According to HSE06 on r2SCAN geometries, an In atom (neighbours O at 2.10, 2.11, 2.12, 2.16 and 2.22 Å; nearest metal Ga at 3.08 Å; 2.45 Å from the defect) at an O vacancy (charge +1; the missing O was bonded to 2 In, 1 Ga and 1 Zn; nearest metals Ga at 1.8 Å, In at 2.3 Å, In at 2.4 Å, Zn at 2.5 Å and Ga at 3.2 Å) in a-InGaZnO (In:Ga:Zn = 2:1:3) (remark: not checked against measurements; a learned potential made the glass; it may ionize in a larger cell; this method's Ga and In couplings were 30 to 70% too small in two measured radicals; the isotropic part lacks core polarization; this form is never the stable one in HSE06) has an a_iso(¹¹⁵In) of 311 MHz, a weakest principal hyperfine coupling to the indium-115 nucleus of 298 MHz, an A_mid(¹¹⁵In) (hyperfine principal value of intermediate magnitude) of 299 MHz and an A_max(¹¹⁵In) (hyperfine principal value of largest magnitude) of 334 MHz.

According to HSE06 on r2SCAN geometries, an In atom (neighbours O at 2.03, 2.13, 2.23 and 2.26 Å; nearest metal Zn at 2.82 Å; 2.15 Å from the defect) with the most spin in its sphere at an O vacancy (charge +1; the missing O was bonded to 1 In, 1 Ga and 1 Zn; nearest metals In at 2.1 Å, Ga at 2.2 Å, Zn at 2.4 Å, Zn at 3.2 Å and Ga at 3.2 Å) in a-InGaZnO (In:Ga:Zn = 1:3:6) (remark: not checked against measurements; a learned potential made the glass; it may ionize in a larger cell; this method's Ga and In couplings were 30 to 70% too small in two measured radicals; the isotropic part lacks core polarization; this form is never the stable one in HSE06) has an a_iso(¹¹⁵In) of 4923 MHz, a weakest principal hyperfine coupling to the indium-115 nucleus of 4830 MHz, an A_mid(¹¹⁵In) (hyperfine principal value of intermediate magnitude) of 4831 MHz and an A_max(¹¹⁵In) (hyperfine principal value of largest magnitude) of 5107 MHz.

According to HSE06 on r2SCAN geometries, an In atom (neighbours O at 2.06, 2.06, 2.07, 2.08 and 2.58 Å; nearest metal Zn at 3.00 Å; 3.68 Å from the defect) at an O vacancy holding two H (charge +1; as two H on metals; the missing O was bonded to 1 In and 3 Zn; nearest metals Zn at 1.8 Å, Zn at 1.9 Å, Zn at 2.1 Å, In at 2.6 Å and Ga at 3.2 Å) in a-InGaZnO (In:Ga:Zn = 1:1:4) (remark: a learned potential made the glass; this method's Ga and In couplings were 30 to 70% too small in two measured radicals; the isotropic part lacks core polarization; this form is never the stable one in HSE06) has an a_iso(¹¹⁵In) of -28.9 MHz, a weakest principal hyperfine coupling to the indium-115 nucleus of -26.6 MHz, an A_mid(¹¹⁵In) (hyperfine principal value of intermediate magnitude) of -29.8 MHz and an A_max(¹¹⁵In) (hyperfine principal value of largest magnitude) of -30.3 MHz.

At the DFT (r2SCAN) level, an In atom (neighbours O at 2.10, 2.16, 2.19, 2.20 and 2.23 Å; nearest metal Zn at 2.95 Å; 2.63 Å from the defect) at an O vacancy holding one H (charge 0; as H on metal; the missing O was bonded to 1 In and 3 Zn; nearest metals In at 1.9 Å, Zn at 1.9 Å, In at 2.4 Å, In at 2.6 Å and Zn at 3.2 Å) in amorphous In-Zn mixed oxide with a molar In-to-Zn ratio of 1:2 (remark: not checked against measurements; a learned potential made the glass; it may ionize in a larger cell; this method's Ga and In couplings were 30 to 70% too small in two measured radicals; the isotropic part lacks core polarization; this form is never the stable one in HSE06) shows an a_iso(¹¹⁵In) of 48.0 MHz, a weakest principal hyperfine coupling to the indium-115 nucleus of 45.0 MHz, an A_mid(¹¹⁵In) (hyperfine principal value of intermediate magnitude) of 45.5 MHz and an A_max(¹¹⁵In) (hyperfine principal value of largest magnitude) of 53.6 MHz.

At the HSE06 on r2SCAN geometries level, an In atom (neighbours O at 2.01, 2.05 and 2.08 Å; nearest metal In at 3.11 Å; 1.6 Å from the defect) at an O vacancy (charge +1; the missing O was bonded to 3 In and 1 Zn; nearest metals In at 1.6 Å, In at 2.0 Å, In at 2.8 Å, Zn at 2.8 Å and Zn at 3.3 Å) in low-density a-InGaZnO4 (ρ = 5.24 g/cm³) (remark: not checked against measurements; a learned potential made the glass; this method's Ga and In couplings were 30 to 70% too small in two measured radicals; the isotropic part lacks core polarization; this form is never the stable one in HSE06) shows an a_iso(¹¹⁵In) of 1426 MHz, a weakest principal hyperfine coupling to the indium-115 nucleus of 1342 MHz, an A_mid(¹¹⁵In) (hyperfine principal value of intermediate magnitude) of 1346 MHz and an A_max(¹¹⁵In) (hyperfine principal value of largest magnitude) of 1592 MHz.

At the LAK on r2SCAN geometries level, an In atom (neighbours O at 2.03, 2.19, 2.24, 2.31 and 2.39 Å; nearest metal Ga at 3.26 Å; 1.79 Å from the defect) at an O vacancy holding one H (charge 0; as H on metal; the missing O was bonded to 3 In and 1 Ga; nearest metals In at 1.8 Å, In at 1.9 Å, In at 2.5 Å, In at 3.3 Å and In at 3.4 Å) in amorphous In-Ga-Zn oxide (In:Ga:Zn = 4:1:1) (remark: not checked against measurements; a learned potential made the glass; it may ionize in a larger cell; the isotropic part lacks core polarization; this form is never the stable one in HSE06) shows an a_iso(¹¹⁵In) of 1517 MHz, a weakest principal hyperfine coupling to the indium-115 nucleus of 1465 MHz, an A_mid(¹¹⁵In) (hyperfine principal value of intermediate magnitude) of 1470 MHz and an A_max(¹¹⁵In) (hyperfine principal value of largest magnitude) of 1616 MHz.

At the HSE06 on r2SCAN geometries level, an In atom (neighbours O at 2.09, 2.10, 2.16, 2.17 and 2.17 Å; nearest metal In at 3.22 Å; 2.23 Å from the defect) at an O vacancy (charge +1; the missing O was bonded to 2 In and 1 Ga; nearest metals Ga at 1.9 Å, In at 2.2 Å, In at 2.6 Å, In at 3.5 Å and In at 3.7 Å) in amorphous In-Ga-Zn oxide (In:Ga:Zn = 3:1:1) (remark: not checked against measurements; a learned potential made the glass; it may ionize in a larger cell; this method's Ga and In couplings were 30 to 70% too small in two measured radicals; the isotropic part lacks core polarization; this form is never the stable one in HSE06) shows an a_iso(¹¹⁵In) of 251 MHz, a weakest principal hyperfine coupling to the indium-115 nucleus of 241 MHz, an A_mid(¹¹⁵In) (hyperfine principal value of intermediate magnitude) of 242 MHz and an A_max(¹¹⁵In) (hyperfine principal value of largest magnitude) of 270 MHz.

At the HSE06 on r2SCAN geometries level, an In atom (neighbours O at 2.05, 2.10, 2.10, 2.20 and 2.20 Å; nearest metal Zn at 2.98 Å; 5.02 Å from the defect) at an O vacancy (charge +1; the missing O was bonded to 3 In and 1 Ga; nearest metals In at 2.0 Å, In at 2.2 Å, In at 2.3 Å, Ga at 2.9 Å and Zn at 3.2 Å) in a-InGaZnO (In:Ga:Zn = 3:1:2) (remark: not checked against measurements; a learned potential made the glass; this method's Ga and In couplings were 30 to 70% too small in two measured radicals; the isotropic part lacks core polarization; this form is never the stable one in HSE06) shows an a_iso(¹¹⁵In) of 29.7 MHz, a weakest principal hyperfine coupling to the indium-115 nucleus of 28.1 MHz, an A_mid(¹¹⁵In) (hyperfine principal value of intermediate magnitude) of 28.4 MHz and an A_max(¹¹⁵In) (hyperfine principal value of largest magnitude) of 32.5 MHz.

According to DFT (r2SCAN), an In atom (neighbours O at 2.09, 2.14, 2.17, 2.19 and 2.21 Å; nearest metal Ga at 3.12 Å; 2.58 Å from the defect) at an O vacancy (charge +1; the missing O was bonded to 1 In and 2 Ga; nearest metals Ga at 1.9 Å, In at 2.6 Å, Ga at 2.8 Å, In at 3.2 Å and Ga at 3.5 Å) in amorphous In-Ga-Zn oxide (In:Ga:Zn = 2:3:1) (remark: not checked against measurements; a learned potential made the glass; it may ionize in a larger cell; this method's Ga and In couplings were 30 to 70% too small in two measured radicals; the isotropic part lacks core polarization; this form is never the stable one in HSE06) has an a_iso(¹¹⁵In) of 341 MHz, a weakest principal hyperfine coupling to the indium-115 nucleus of 332 MHz, an A_mid(¹¹⁵In) (hyperfine principal value of intermediate magnitude) of 333 MHz and an A_max(¹¹⁵In) (hyperfine principal value of largest magnitude) of 359 MHz.

At the HSE06 on r2SCAN geometries level, an In atom (neighbours O at 2.08, 2.09, 2.14, 2.17, 2.21 and 2.34 Å; nearest metal Ga at 2.85 Å; 5.03 Å from the defect) at an O vacancy (charge +1; the missing O was bonded to 1 In and 3 Ga; nearest metals Ga at 1.8 Å, Ga at 1.8 Å, Ga at 2.3 Å, In at 2.8 Å and Ga at 3.1 Å) in amorphous In-Ga mixed oxide with a molar In-to-Ga ratio of 1:2 (remark: not checked against measurements; a learned potential made the glass; this method's Ga and In couplings were 30 to 70% too small in two measured radicals; the isotropic part lacks core polarization; this form is never the stable one in HSE06) shows an a_iso(¹¹⁵In) of 100 MHz, a weakest principal hyperfine coupling to the indium-115 nucleus of 98.0 MHz, an A_mid(¹¹⁵In) (hyperfine principal value of intermediate magnitude) of 98.0 MHz and an A_max(¹¹⁵In) (hyperfine principal value of largest magnitude) of 104 MHz.

According to LAK on r2SCAN geometries, an In atom (neighbours O at 2.07, 2.15, 2.16, 2.19 and 2.30 Å; nearest metal Ga at 3.08 Å; 4.47 Å from the defect) at interstitial H (charge 0; as H on metal; nearest metals Ga at 1.9 Å, Ga at 2.5 Å, In at 2.7 Å, Ga at 2.7 Å and In at 2.7 Å) in amorphous In-Ga mixed oxide with a molar In-to-Ga ratio of 1:1 (remark: a learned potential made the glass; the isotropic part lacks core polarization; this form is never the stable one in HSE06) has an a_iso(¹¹⁵In) of 69.8 MHz, a weakest principal hyperfine coupling to the indium-115 nucleus of 65.1 MHz, an A_mid(¹¹⁵In) (hyperfine principal value of intermediate magnitude) of 65.3 MHz and an A_max(¹¹⁵In) (hyperfine principal value of largest magnitude) of 79.1 MHz.

At the DFT (r2SCAN) level, an In atom (neighbours O at 2.09, 2.11 and 2.27 Å; nearest metal In at 3.20 Å; 2.19 Å from the defect) with the most spin in its sphere at an O vacancy (charge +1; the missing O was bonded to 3 In and 1 Zn; nearest metals In at 2.2 Å, In at 2.2 Å, Zn at 2.7 Å, In at 2.8 Å and Zn at 3.7 Å) in a-InGaZnO (In:Ga:Zn = 10:1:1) (remark: not checked against measurements; a learned potential made the glass; this method's Ga and In couplings were 30 to 70% too small in two measured radicals; the isotropic part lacks core polarization; this form is never the stable one in HSE06) shows an a_iso(¹¹⁵In) of 4510 MHz, a weakest principal hyperfine coupling to the indium-115 nucleus of 4423 MHz, an A_mid(¹¹⁵In) (hyperfine principal value of intermediate magnitude) of 4424 MHz and an A_max(¹¹⁵In) (hyperfine principal value of largest magnitude) of 4681 MHz.